Calculated properties

## ordered Ge0.25Si0.75 (P-3m1, #164)
M11 results
theoretical band gap: 4.69 eV

## BiSbO4 (I4_1/a, #88), on the lattice of BiVO4
DD-r2SCANH results
theoretical band gap: 4.39 eV

## Al2SSe2 (Imm2, #44)
HSE06+D3(BJ) results
theoretical band gap: 3.21 eV

## K2Au2I3Cl (Cm)
HSE06 results
theoretical band gap: 4.02 eV

## Ag2AlBTeSe3 (P1, #1)
DD-r2SCANH results
theoretical band gap: 2.32 eV

## AlPSiS (P3m1, #156), on the lattice of AlAsSiS
PBEsol0 results
theoretical band gap: 2.38 eV

## α-TiAu, +1.6% uniaxial strain along [001]
HSE06 results
theoretical band gap: 0.00 eV

## TaNi2B2 (I4/mmm, #139)
HSE06 results
theoretical band gap: 0.00 eV